Within vdW-DF, a neutral Nb-site vacancy (site 1 of 3) in NbVN₂ (P-6) (36-atom supercell) is found to have an electronic DOS in a window of about ±0.4 eV centered on the Fermi energy of 0.233 states/eV per atom.

Within r²SCAN, wilkmanite (Ni3Se4) (C2/m) is found to have an electronic DOS in a window of about ±0.4 eV centered on the Fermi energy of 0.608 states/eV per atom.

Within AM05, a neutral Se-site vacancy in CuRh₂Se₄ (I4₁/amd) (28-atom supercell) is found to have an electronic DOS in a window of about ±0.4 eV centered on the Fermi energy of 0.443 states/eV per atom.

Within PBE, neutral Ni on the Si site (next to 4 Ni) in CoNi₃Si₈ (Pmmm) (24-atom supercell) is found to have an electronic DOS in a window of about ±0.4 eV centered on the Fermi energy of 0.296 states/eV per atom.

Si₄Ge₃C (P-43m) was studied in WC, where its electronic DOS in a window of about ±0.4 eV centered on the Fermi energy equals 0.097 states/eV per atom.

N replacing O (next to 3 Ta) in Na₂ZnTaO₄ (P-6m2) (25% N substitution) was studied in r²SCAN (remark: doubtful: the average over energy may be far from the value at the Fermi level itself, and can even change the other way), where its electronic DOS in a window of about ±0.4 eV centered on the Fermi energy equals 0.039 states/eV per atom.

Within PBEsol, a neutral Pd vacancy in PdGa5 (I4/mcm) (24-atom cell) (remark: doubtful) is found to have an electronic DOS in a window of about ±0.4 eV centered on the Fermi energy of 0.311 states/eV per atom.

Within PBE, TaNbC2 (C2/m) is found to have an electronic DOS in a window of about ±0.4 eV centered on the Fermi energy of 0.339 states/eV per atom.

Within PBEsol, Ta replacing Nb in NbSiC₂ (P6₃mc) (1/8 substitution) is found to have an electronic DOS in a window of about ±0.4 eV centered on the Fermi energy of 0.391 states/eV per atom.

A neutral Ti-site vacancy (site 1 of 2) in ordered TiSi₀.₇₅Ge₀.₂₅ (P2/m) (32-atom supercell) was studied in AM05, where its electronic DOS in a window of about ±0.4 eV centered on the Fermi energy equals 0.626 states/eV per atom.

BaSrCuO3 (Pmmn) was studied in vdW-DF2, where its electronic DOS in a window of about ±0.4 eV centered on the Fermi energy equals 0.127 states/eV per atom.

Within r²SCAN, Cd replacing In in Ti₂InC MAX phase (1/8 substitution) is found to have an electronic DOS in a window of about ±0.4 eV centered on the Fermi energy of 0.370 states/eV per atom.